PW91 gives FeEu$_{3}$O [Pm$\bar{3}$m] (remark: doubtful) a DOS near E$_{F}$ (about ±0.2 eV) of 1.831 states/eV per atom and a spin polarization near the Fermi level of -32.78 %.
rSCAN predicts that hcp Ru (+2.25% biaxial strain in the (0001) plane, other dimensions held) has a DOS near E$_{F}$ (about ±0.2 eV) of 0.801 states/eV per atom and an average Fermi velocity of 6.728 10⁵ m/s.
LDA predicts that MoTaS$_{4}$ [P$\bar{6}$m2] (+1% biaxial strain in the (0001) plane) has a DOS near E$_{F}$ (about ±0.2 eV) of 0.399 states/eV per atom.
vdW-DF gives NbTaCSi [R3m] (on the lattice of ZrTaCSi) a DOS near E$_{F}$ (about ±0.2 eV) of 0.693 states/eV per atom and an average Fermi velocity of 4.814 10⁵ m/s.
SCAN gives Al$_{2}$MgCGe [P3m1] (at 6 GPa) a DOS near E$_{F}$ (about ±0.2 eV) of 0.133 states/eV per atom.
r²SCAN predicts that ordered Sr$_{0.5}$Ca$_{0.5}$RuO$_{3}$ [Imm2] has a DOS near E$_{F}$ (about ±0.2 eV) of 0.282 states/eV per atom, a spin polarization near the Fermi level of -99.87 % and a largest atomic spin magnetic moment of 1.437 μ_B.
rSCAN gives PtIr$_{7}$ [Cmmm] (-2.4% biaxial strain in the (010) plane) a DOS near E$_{F}$ (about ±0.2 eV) of 0.912 states/eV per atom.
GGA-PBEsol gives bcc Mg a DOS near E$_{F}$ (about ±0.2 eV) of 0.424 states/eV per atom and an average Fermi velocity of 11.30 10⁵ m/s.
WC gives TaBaO$_{3}$ [Pm$\bar{3}$m] a DOS near E$_{F}$ (about ±0.2 eV) of 0.227 states/eV per atom.
GGA-PBEsol gives ZnTi [R$\bar{3}$m] a DOS near E$_{F}$ (about ±0.2 eV) of 0.716 states/eV per atom, an average Fermi velocity of 3.671 10⁵ m/s and a total energy with respect to the CsCl structure type of 160.8 meV per atom.
PBE+rVV10L gives CoFe [R-3m] a DOS near E$_{F}$ (about ±0.2 eV) of 1.092 states/eV per atom, an average Fermi velocity of 2.870 10⁵ m/s, a spin polarization near the Fermi level of -66.60 % and a largest atomic spin magnetic moment of 2.519 μ_B. In the lab, Fe0.5Co0.5 (B2, Pm-3m) shows an ordered moment of 3 μB (for Fe, ordered alloy, approximate value, polarised neutron diffraction).
GGA-PBE gives Ni$_{2}$Co$_{4}$MoTa [Amm2] (+1.6% biaxial strain in the (010) plane) a DOS near E$_{F}$ (about ±0.2 eV) of 0.855 states/eV per atom, a spin polarization near the Fermi level of -34.86 % and a largest atomic spin magnetic moment of 0.252 μ_B.
GGA-PBE predicts that ordered Hg$_{0.75}$Cd$_{0.25}$S$_{0.5}$Te$_{0.5}$ [P4/mmm] (on the lattice of Pb3CdS2Te2) has a DOS near E$_{F}$ (about ±0.2 eV) of 0.649 states/eV per atom.
GGA-PBEsol predicts that Cu$_{5}$Ni$_{4}$Co [P$\bar{6}$m2] (-3% biaxial strain in the (0001) plane) has a DOS near E$_{F}$ (about ±0.2 eV) of 0.864 states/eV per atom, a spin polarization near the Fermi level of -22.92 %, a largest atomic spin magnetic moment of 1.484 μ_B, an energy difference ΔE with respect to the unstrained lattice of 28.59 meV per atom and an average in-plane stress (tensile positive) of -15.16 GPa.
GGA-PBEsol predicts that ordered SrTi$_{0.5}$Zr$_{0.5}$S$_{3}$ [P4/mmm] has a DOS near E$_{F}$ (about ±0.2 eV) of 0.163 states/eV per atom.
PBE+D3(BJ) gives GeSiCSn [P3m1] (+3.6% uniaxial strain along [0001], other dimensions held) a DOS near E$_{F}$ (about ±0.2 eV) of 0.092 states/eV per atom, an energy difference ΔE with respect to the unstrained lattice of 16.64 meV per atom and a uniaxial stress σ (positive in tension) of 7.407 GPa.
r²SCAN predicts that Nb$_{2}$SrPbO$_{6}$ [P4/mmm] (-2.4% biaxial strain in the (001) plane) has a DOS near E$_{F}$ (about ±0.2 eV) of 0.281 states/eV per atom and an average in-plane stress (tensile positive) of -10.84 GPa.
GGA-PBE predicts that rock-salt LaP (+1.5% biaxial strain in the (001) plane) (remark: doubtful) has a DOS near E$_{F}$ (about ±0.2 eV) of 0.075 states/eV per atom.
revPBE predicts that HfZrNi6 [P-6m2] (+2% uniaxial strain along [11-20]) has a DOS near E$_{F}$ (about ±0.2 eV) of 0.260 states/eV per atom.
GGA-PBE predicts that WSiC$_{2}$ [P6$_{3}$mc] (-1.5% uniaxial strain along [0001]) has a DOS near E$_{F}$ (about ±0.2 eV) of 0.474 states/eV per atom, an energy difference ΔE with respect to the unstrained lattice of 3.218 meV per atom and a uniaxial stress σ (positive in tension) of -6.002 GPa.
GGA-PBE predicts that TiZr$_{2}$C$_{3}$ [Immm] (on the lattice of Nb2TiC3) has a DOS near E$_{F}$ (about ±0.2 eV) of 0.143 states/eV per atom.
r²SCAN gives A15 V3Ge [Pm-3n] (+3% uniaxial strain along [111]) a DOS near E$_{F}$ (about ±0.2 eV) of 1.323 states/eV per atom, an energy difference ΔE with respect to the unstrained lattice of 5.238 meV per atom and a uniaxial stress σ (positive in tension) of 4.850 GPa.
GGA-PBEsol predicts that Ta3Nb2N5 [Amm2] (+1% biaxial strain in the (001) plane, other dimensions held) has a DOS near E$_{F}$ (about ±0.2 eV) of 0.058 states/eV per atom, an energy difference ΔE with respect to the unstrained lattice of 5.814 meV per atom and an average in-plane stress (tensile positive) of 8.547 GPa.
GGA-PBEsol gives CdSiBi$_{2}$ [P3m1] a DOS near E$_{F}$ (about ±0.2 eV) of 0.465 states/eV per atom and an average Fermi velocity of 4.303 10⁵ m/s.